We ran ωB97M-V/C-PCM//B3LYP-D4 on NH$_{2}$O⁻-induced rupture of the Si–Si bond in the model silicon cluster SiH$_{3}$-SiH$_{3}$ in water (3 extra explicit H2O, [etchant] = 1 M, associative pathway) (remark: this method missed its lab check) and found that its Gibbs free energy of the reactant complex relative to the separated reactants at 25 °C is 18.5 kJ/mol, its relative Gibbs energy of intermediate 1 (adduct, 25 °C, separated reactants = 0) is 4.1 kJ/mol, its relative Gibbs energy ΔG of INT2 (bond cleaved, incoming group bound to the central atom, 25 °C, separated reactants as zero) is 21.6 kJ/mol, its G$_{rel}$ of the 3rd TS (H transfer, T = 25 °C, zero at separated reactants) is 32.8 kJ/mol and its free energy of the product complex with respect to the isolated reactants at 25 °C is -83.7 kJ/mol.

When the abstraction Al(CH$_{3}$)$_{2}$Cl(g) + NH$_{2}$(g) → Al(CH$_{2}$)(CH$_{3}$)Cl(g) + NH$_{3}$(g) is calculated with PBE0-D3(BJ)//ωB97X-D3(BJ), the ΔH$_{r}$(T = 298 K) is -32.5 kJ/mol.

We ran r2SCAN with semicore states on an O atom (bonded to 3 Zn at 1.86 to 1.93 Å) in non-crystalline In–Ga–Zn oxide with [In]:[Ga]:[Zn] = 1:3:6 (defect-free quenched configuration #8) (remark: such values missed their lab check; a learned potential made the glass) and found that its C_Q(¹⁷O) is 4.34 MHz.

When a Si vacancy near the 4H-SiC/nitrided SiO$_{2}$ interface, polar faces (3.2 Å into the 4H-SiC from interface 1, the Si face, (0001), of 4H-SiC against nitrided SiO2, at a site bonded to 4 C) is calculated with HISS (remark: one site in one model; a metastable level in HSE06; the defect moves or rebonds away from this site; a broken-symmetry spin state; the same calculation in HSE06 missed its lab check), the 0/-1 CTL referenced to the 4H-SiC VBM is 2.20 eV.

When a Zn atom (bonded to 5 O; 3.42 Å from the defect) at interstitial H (charge +1; as a hydroxyl; nearest metals Ga at 2.4 Å, In at 2.6 Å, Zn at 2.7 Å, Ga at 2.9 Å and Zn at 3.4 Å) in reduced-density amorphous InGaZnO$_{4}$ (ρ = 5.24 g cm⁻³) is calculated with r²SCAN (remark: such values missed their lab check; a learned potential made the glass), the nuclear quadrupole coupling constant C_Q of ⁶⁷Zn is 17.1 MHz and the η$_{Q}$ is 0.49.

We ran PBEsol on r2SCAN geometries on Mg migration by the interstitial mechanism in IrO2 (space group P42/mnm) (remark: not checked against measurements; a structure wasn't relaxed in its final electronic state) and found that its formation energy of the highest transition state for Mg migration, referenced to bulk Mg is -0.13 eV.

When SiGe (F-43m) with V on 6.25% of the Ge sites (1.5×10²¹ cm⁻³) (ordered alloy, periodic array of neutral dopants, at the undoped r2SCAN lattice, no spin-orbit coupling) is calculated with LAK on r2SCAN geometries (remark: the same calculation in HSE06 missed its lab check), the calculated ΔE$_{g}$ (undoped host, same hole density, jellium background) is 0.030 eV, the m*$_{h}$,opt of the undoped host at matched carrier density with jellium compensation is 0.365 m_0 and the unscreened plasma energy of the undoped host at the same hole concentration with a jellium background is 2.35 eV.

We ran r²SCAN on the B-Be pair (BSi–BeSi) in 4H-carborundum (4H polytype, charge -1, C1 symmetry, atom: the defect's B, with 4 C as neighbours) and found that its highest local vibrational mode (LVM) frequency with only this atom allowed to move is 778 cm⁻¹, its ν̃_E (intermediate-stiffness axis, all other atoms fixed) is 653 cm⁻¹ and its lowest vibrational wavenumber from the single-atom partial Hessian (all other atoms frozen) is 429 cm⁻¹.